Compound & Space group & Case & Method & Density of states within about 0.4 eV of the Fermi level [states/eV per atom] \\
\hline
magnesium iridium silicide (Mg2IrSi2) & P4/mbm & neutral Si_i, periodic cell with 40 atoms & OFR2 & 0.185 \\
intermetallic Ag3CuAl2 & P3m1 & Ga_Al (site 2 of 2), 1-in-8 replacement & r2SCAN+SOC & 0.275 \\